Calculated properties

When single-layer ZrS₂ stacked on polar single-layer CuGaP₂Se₆ ((√3×√3)R30° on (1×1), polar layer strained to fit, with ZrS₂ on its Cu-bearing face and its dipole pointing toward that face) is calculated with HSE06-D3(BJ) on r²SCAN+rVV10 geometries (remark: not checked against measurements), the step in the planar-averaged electrostatic potential, upper vacuum minus lower is 0.272 V. When interstitial Ni at the threading edge (a-type) dislocation in SiC (space group P63mc) (4H polytype, Burgers vector 1/3⟨11-20⟩, line along [0001], glide plane (1-100), lowest core structure found, one defect per 10.1 Å of line) is calculated with r2SCAN (remark: this method missed its lab check in Si; the clean core has a lower form, which was corrected for; may not be converged with the cell's size; a better reconstructed core would probably bind less), the defect–dislocation interaction energy at defect charge q = 0, with attraction counted as positive is 6.63 eV. When Sbᵢ diffusion in sinoite (Si₂N₂O) (path: the lowest for long-range travel along one line, charge -1) is calculated with DD-r²SCAN (remark: a rival form or path lies close; not checked against measurements), the lowest principal component of the activation elastic dipole tensor, transition state minus the orientation average of the ground state (positive if the crystal expands) is -2.6 eV, the intermediate principal value of the saddle-point elastic dipole tensor relative to the orientation-averaged ground state (positive = expansive) is 4.5 eV and the highest principal value of the activation elastic dipole tensor (saddle point minus orientation-averaged ground state, positive for expansion) is 19.6 eV. When interstitial In in ZrC (space group Fm-3m) is calculated with r2SCAN (remark: not checked against measurements; it pushes an atom of C off its site), the In defect formation energy (reference: elemental bulk In) is 8.50 eV. When Nb on Pd's site in Pd2Si (space group P-62m) (the lowest of the inequivalent sites, rich limits set by the pure elements or spontaneous vacancies, ignoring other compounds) is calculated with r2SCAN (remark: not checked against measurements), the Nb impurity formation energy in the Pd-rich limit, referenced to bulk Nb is 0.85 eV and the Nb impurity formation energy in the Si-rich limit, referenced to bulk Nb is -0.19 eV. When an O vacancy near the interface of amorphous HfO2 on monolayer MoS2 (5.2 Å into the amorphous HfO2 from interface 1, at a site bonded to 4 Hf) is calculated with HSE06+D3(BJ) (remark: one site in one model; one charge is only metastable; a nearby site is lower; a lower state of another sort isn't counted; not converged with the cell's size; a lower structure may be missing; this method missed its lab check; includes rebonding), the total mass-weighted displacement, +2/0 is 19.9 amu^½ Å. When the Ru_Mo-H_i pair in Mo (space group Im3̄m) (108 atoms in the defect-free supercell) is calculated with r2SCAN (remark: not checked against measurements; only an order of magnitude, with no vibrational entropy), the log10 of the equilibrium association constant K = [XY]/([X][Y]) in dilute solution at 100 °C (pair and free-solute concentrations per host atom) is 2.1 and the log10 of the equilibrium association constant K = [XY]/([X][Y]) in dilute solution at 400 °C (pair and free-solute concentrations per host atom) is 1.5. When a Zn atom (bonded to 4 O; 3.21 Å from the defect) at interstitial H (charge -1; as H on metal; nearest metals Ga at 1.6 Å, Zn at 1.8 Å, Ga at 2.9 Å, Ga at 3.2 Å and Zn at 3.2 Å) in amorphous GaZnO_x (Ga/Zn = 2/1) is calculated with HSE06 on r²SCAN geometries (remark: such values missed their lab check; a learned potential made the glass; usually not the lowest form at this charge), the ⁶⁷Zn quadrupolar coupling constant C_Q is -17.3 MHz. We ran PBEsol at r²SCAN's lattice on the (Zr_Al + Nᵢ) complex in w-AlN (charge -2, Cs symmetry, local vibrational mode: the 2nd highest of 3, mostly of atoms other than the defect's N) and found that its harmonic vibrational frequency (72-site supercell, single k-point) is 992 1/cm. We ran rev-vdW-DF2 on the band of the antisymmetric Si-H stretch of SiH2 bonded to Cl and O (one mode per cell) at the reacting site after the step O-SiMe3* + SiH2Cl2 → O-SiH2Cl* + SiMe3Cl (earlier: SiMe3(NMe2) binds at O-H and loses NMe2 as HNMe2) on hydroxylated (101) face of α-cristobalite SiO₂ with 4.9 OH nm⁻² present as single silanols (1.6 nm² per periodic cell) (remark: such values missed their lab check in r2SCAN+rVV10; the product may have lower forms) and found that its harmonic vibrational frequency is 2206 1/cm. We ran TASK on a near-interface V_O at Si(001)/SiO₂, interface model 2 (1.4 Å into the a-SiO₂ from interface 1) (remark: one site in one model; shallow levels aren't counted) and found that its defect charge stable across the Si bandgap is 0.00 e. We ran HSE06 ΔSCF on r²SCAN+rVV10 geometries on an O atom (bonded to H and O; donating an H bond to O) of intact adsorbed H2O2 on (001)-oriented anatase TiO₂ after surface hydroxylation (4.7 × 10¹⁴ terminal OH groups/cm²) (at a coverage of 0.78/nm²) (remark: the real surface's full reconstruction is left out; less sure, as electrons probably drifted into a level that the hole pulls down) and found that its O 1s binding energy (referenced to the vacuum level of the adsorbate-free surface, calibrated to one measured line) is 539.58 eV and its O 1s binding energy shift relative to the substrate peak is 3.82 eV.